Within r²SCAN+rVV10, amorphous HfO₂-Al₂O₃-Sc₂O₃ (24.1 mol% Al₂O₃ and 21.9 mol% Sc₂O₃, balance HfO₂) (remark: a learned potential made the glass; this method failed its lab check; its conductivities tend to be low) is found to have a thermal conductivity (Allen-Feldman, 100 K) of 0.407 W/(m K), a thermal conductivity (Allen-Feldman, 150 K) of 0.604 W/(m K), a thermal conductivity (Allen-Feldman, 200 K) of 0.756 W/(m K), a thermal conductivity (Allen-Feldman, 250 K) of 0.868 W/(m K), a thermal conductivity (Allen-Feldman, 400 K) of 1.05 W/(m K) and a thermal conductivity (Allen-Feldman, 500 K) of 1.11 W/(m K). Within r²SCAN+rVV10, amorphous GeO₂/Y₂O₃-doped SiO₂ (11.9 mol% GeO₂ and 8.1 mol% Y₂O₃) (remark: a learned potential made the glass; this method failed its lab check; its conductivities tend to be low) is found to have a thermal conductivity (Allen-Feldman, 100 K) of 0.410 W/(m K), a thermal conductivity (Allen-Feldman, 150 K) of 0.549 W/(m K), a thermal conductivity (Allen-Feldman, 200 K) of 0.642 W/(m K), a thermal conductivity (Allen-Feldman, 250 K) of 0.708 W/(m K), a thermal conductivity (Allen-Feldman, 400 K) of 0.828 W/(m K) and a thermal conductivity (Allen-Feldman, 500 K) of 0.872 W/(m K). Within r²SCAN+rVV10, amorphous ZrO₂-HfO₂-Al₂O₃ (27 mol% HfO₂ and 8.1 mol% Al₂O₃, balance ZrO₂) (remark: a learned potential made the glass; this method failed its lab check; its conductivities tend to be low) is found to have a thermal conductivity (Allen-Feldman, 100 K) of 0.444 W/(m K), a thermal conductivity (Allen-Feldman, 150 K) of 0.636 W/(m K), a thermal conductivity (Allen-Feldman, 200 K) of 0.780 W/(m K), a thermal conductivity (Allen-Feldman, 250 K) of 0.883 W/(m K), a thermal conductivity (Allen-Feldman, 400 K) of 1.05 W/(m K) and a thermal conductivity (Allen-Feldman, 500 K) of 1.10 W/(m K). Within r²SCAN+rVV10, amorphous Ta56Nb30Bi14 oxide (remark: a learned potential made the glass; this method failed its lab check; its conductivities tend to be low) is found to have a thermal conductivity (Allen-Feldman, 600 K) of 0.749 W/(m K). Within r²SCAN+rVV10, amorphous Ge₄₇Te₃₁Si₁₃Sb₉ (remark: a learned potential made the glass; this method failed its lab check; its conductivities tend to be low) is found to have a thermal conductivity (Allen-Feldman, 600 K) of 0.177 W/(m K). amorphous SnO₂-doped Ga₂O₃ (19.8 mol% SnO₂) was studied in r²SCAN+rVV10 (remark: a learned potential made the glass; this method failed its lab check; its conductivities tend to be low), where its thermal conductivity (Allen-Feldman, 600 K) equals 1.03 W/(m K). amorphous HfO₂/Bi₂O₃-doped TiO₂ (11.5 mol% HfO₂ and 4.2 mol% Bi₂O₃) was studied in r²SCAN+rVV10 (remark: a learned potential made the glass; this method failed its lab check; its conductivities tend to be low), where its thermal conductivity (Allen-Feldman, 600 K) equals 1.24 W/(m K). amorphous Si₀.₇Ba₀.₂Y₀.₁O₁.₃₆N₀.₂₆ was studied in r²SCAN+rVV10 (remark: a learned potential made the glass; this method failed its lab check; its conductivities tend to be low), where its thermal conductivity (Allen-Feldman, 600 K) equals 0.772 W/(m K). Within r²SCAN+rVV10, amorphous Si₀.₇B₀.₁₃C₀.₁₇ (mass density 2.531 g cm⁻³) (remark: a learned potential made the glass; this method failed its lab check; its conductivities tend to be low) is found to have a thermal conductivity (Allen-Feldman, 100 K) of 0.419 W/(m K), a thermal conductivity (Allen-Feldman, 150 K) of 0.587 W/(m K), a thermal conductivity (Allen-Feldman, 200 K) of 0.689 W/(m K), a thermal conductivity (Allen-Feldman, 250 K) of 0.752 W/(m K), a thermal conductivity (Allen-Feldman, 400 K) of 0.839 W/(m K) and a thermal conductivity (Allen-Feldman, 500 K) of 0.862 W/(m K). amorphous In₀.₅₂Sn₀.₄₈O₁.₇₄ was studied in r²SCAN+rVV10 (remark: a learned potential made the glass; this method failed its lab check; its conductivities tend to be low), where its thermal conductivity (Allen-Feldman, 600 K) equals 0.885 W/(m K). amorphous Ga43Sn42Zn9Al6 oxide was studied in r²SCAN+rVV10 (remark: a learned potential made the glass; this method failed its lab check; its conductivities tend to be low), where its thermal conductivity (Allen-Feldman, 600 K) equals 0.943 W/(m K). Within r²SCAN+rVV10, amorphous Si₀.₈₃Ca₀.₁₇O₁.₇N₀.₀₉ (remark: a learned potential made the glass; this method failed its lab check; its conductivities tend to be low) is found to have a thermal conductivity (Allen-Feldman, 600 K) of 1.08 W/(m K).